bare W(110), reaction Mo(PhEt)2 → C16H19Mo* + H* (by C-H scission; Mo(PhEt)2 = bis(ethylbenzene)molybdenum) at a full inhibitor layer of butanethiol (bound by BuSH → C4H9* + S* + ½ H2; 2.7 per nm²), 1.48 nm² cell, gas at 10 Pa by transition-state theory on optB88-vdW//r2SCAN+rVV10 (remark: not checked against measurements; a structure isn't fully relaxed; an unconfirmed saddle; the inhibitors move aside, over an unknown barrier; with estimated vibrations) => log10 of the reactive sticking probability at 250 °C -6.2
gaseous MgCp(SMe), name: (cyclopentadienyl)(methanethiolato)magnesium by ωB97M-V//ωB97X-D3(BJ) => energy change on structural relaxation of the cation after vertical ionization -0.20 eV
decomposition of surface-bound Ta(CH$_2$)(CH$_3$) to surface-bound Ta(CH$_3$) and CH$_2$ on silicon-terminated TaSi$_2$(10-12) by harmonic transition-state theory on RPBE//rev-vdW-DF2 => log10 of the forward rate constant in s⁻¹ at 200 °C 1.0, log10 of the forward rate constant in s⁻¹ at 300 °C 3.1, log10 of the forward rate constant in s⁻¹ at 400 °C 4.5
the reaction SiHOC(CH3)(CHC(CH3)(O))* → acac* + SiH* on Ni/Si-terminated NiSi(111), acac: acetylacetonate by harmonic transition-state theory on r2SCAN+rVV10//rev-vdW-DF2 (remark: the same calculation in rev-vdW-DF2 missed its lab check on barriers) => log10 of the forward rate constant in s⁻¹ at 200 °C 7.6, log10 of the forward rate constant in s⁻¹ at 300 °C 8.6, log10 of the forward rate constant in s⁻¹ at 400 °C 9.2, log10 of the backward rate constant in site⁻¹ s⁻¹ at 300 °C and unit coverages 0.5
perovskite (SrTiO$_3$)_8 containing 6 substitutional Ba at Sr positions, Cm structure, one quasi-random supercell, no external stress, pseudo-cubic axes a, b, c from shortest to longest by LDA (remark: not checked against measurements; omits the quantum motion that keeps real SrTiO3 non-polar; includes local shifts around the defects) => mean Ti polar displacement along the a axis 0.055 Å, b component of the average Ti polar displacement 0.067 Å, mean polar displacement Δ_Ti along c 0.067 Å
monoclinic HfO2 (P21/c), In on Hf's site next to a vacancy of O, charge +2, spin 1/2, on the O site with 3 Hf at a mean 2.08 Å, about C1 symmetry, nucleus: In with 6 O at 2.09 to 2.22 Å, part of the defect, 2.2 Å from the atom with the most spin by PBEsol on HSE06 geometries (remark: the sign means little, as η is near 1) => quadrupolar coupling constant C$_Q$ of ¹¹⁵In -186 MHz
amorphous In-Ga-Zn oxide (In:Ga:Zn = 2:1:1), O atom (bonded to 3 In and 1 Zn; 3.62 Å from the defect) at interstitial H (charge -1; as H on metal; nearest metals Ga at 1.6 Å, Zn at 2.4 Å, In at 2.7 Å, In at 3.3 Å and In at 3.3 Å) by HSE06 on r2SCAN geometries (remark: such values missed their lab check; a learned potential made the glass; usually not the lowest form at this charge) => ¹⁷O quadrupolar coupling constant C_Q -3.22 MHz
ZB indium(III) phosphide, $\mathrm{Ru_{In}}$, N$_{defect}$ = 1e20 cm^-3, charge state +1, free-carrier scattering omitted by HSE06 (partly with r2SCAN force constants) + T-matrix and Boltzmann transport (remark: the same calculation in r2SCAN missed its lab check on dopants that give free carriers; the defect's scattering is probably a little low; from a small supercell, whose images affect the defect strongly) => mean phonon-defect scattering rate at 0.5 THz (force-constant perturbation only) 0.0070 ns⁻¹, mean phonon-defect scattering rate at 1 THz (force-constant perturbation only) 0.25 ns⁻¹, mean phonon-defect scattering rate at 1.5 THz (force-constant perturbation only) 5.0 ns⁻¹, mean phonon-defect scattering rate at 2 THz (force-constant perturbation only) 30 ns⁻¹, mean phonon-defect scattering rate at 3 THz (force-constant perturbation only) 36 ns⁻¹
wurtzite GaN (P63mc), Li on Ga's site, charge -2, no free-carrier scattering, 1e20 defects/cm³, averaged over directions by PBEsol (partly with r2SCAN force constants) + T-matrix and Boltzmann transport (remark: the same calculation in r2SCAN missed its lab check on dopants that give free carriers; the defect's scattering is probably a little low) => lattice thermal conductivity at 300 K with defect scattering from force-constant changes only 122 W/m·K
the reaction Nb(N(CH3)2)5(g) + 19/2 SiH2Cl2(g) → NbSi2(s) + 4 SiHCl3(g) + 7/2 SiCl2(g) + 5 HCN(g) + 10 H2(g) + 5 CH4(g) by r2SCAN+rVV10//rev-vdW-DF2 (remark: this method missed its lab check, putting depositions too far uphill) => reaction energy from total electronic energies 11.73 eV, thermodynamic driving force as ΔG of reaction at 200 °C, each gas at 1 bar -0.97 eV, thermodynamic driving force as ΔG of reaction at 300 °C, each gas at 1 bar -3.26 eV, thermodynamic driving force as ΔG of reaction at 400 °C, each gas at 1 bar -5.55 eV
nitrided SiO$_2$ on the (0001) and (000-1) faces of 4H-SiC, O atom (bonded to 2 Si at 1.63 to 1.64 Å with an angle of 155°; 2.6 Å from the defect's centre; 5.4 Å into the amorphous SiO2 from the interface at the Si face (0001) of 4H-SiC) at an O vacancy (charge 0; 4.6 Å into the amorphous SiO2 from the interface at the Si face (0001) of 4H-SiC) in a stack by HSE06 (remark: one small model of the interface) => ground-state O partial charge from intrinsic atomic orbitals -0.91 e
polar Pca2₁ ZrO$_2$ containing Gd on 6.25% of cation sites together with compensating O-site vacancies on 1.56% of O sites, (111) growth plane, +1% biaxial strain, disorder represented by a single quasi-random Zr$_{30}$Gd$_2$O$_{63}$ supercell by r2SCAN (remark: not checked against measurements) => a 5.312 Å, b 5.118 Å, c-axis lattice parameter 5.163 Å
a free-standing (112) film of 8 cation layers cut from tetragonal (P42/nmc) Hf0.5Zr0.5O2, indexed on a 3.6 × 3.6 × 5.2 Å cell, Hf and Zr in alternate planes, with 2 H2O taken up on each face per 37 Å² cell by r2SCAN+rVV10 (remark: not checked against measurements; it may have no barrier to the lower form; only metastable) => relative energy ΔE taking the bulk m-phase (P21/c) and isolated H$_2$O at 0 K as zero 193.1 meV per cation, E − E$_{min}$ (E$_{min}$: lowest energy found for this film) 94 meV per cation
amorphous InGaZnO4 of low density (4.75 g/cm³), Ga atom (bonded to 4 O; 3.24 Å from the defect) at an O vacancy (charge 0; the missing O was bonded to 3 In; nearest metals In at 1.8 Å, In at 1.9 Å, In at 2.3 Å, Ga at 3.2 Å and Zn at 3.6 Å) by r2SCAN (remark: such values missed their lab check; a learned potential made the glass) => quadrupole interaction constant C_Q of the ⁷¹Ga nucleus 18.6 MHz, quadrupole asymmetry parameter η 0.69
HfO$_2$ on Al$_2$O$_3$ (both amorphous), Al atom (bonded to 3 O at 1.81 to 1.86 Å and 1 Hf at 2.99 Å; 1.6 Å from the defect's centre; 0.2 Å into the amorphous HfO2 from the interface) at an O vacancy (charge -1; spin moment 1 μB; 1.7 Å into the amorphous HfO2 from the interface) in a stack by HSE06 (remark: one small model of the interface; includes a wider rearrangement of the stack) => ground-state Al partial charge from intrinsic atomic orbitals 0.69 e
an isolated pair of neutral Ca and Ga atoms, lowest electronic state found, classical scattering by the repulsive part of the potential, by centre-of-mass energy by scalar-relativistic ωB97M-V (remark: not checked against measurements) => MTCS at 100 eV 3.71 Å², MTCS at 300 eV 2.12 Å², MTCS at 1000 eV 1.06 Å², MTCS at 3000 eV 0.532 Å²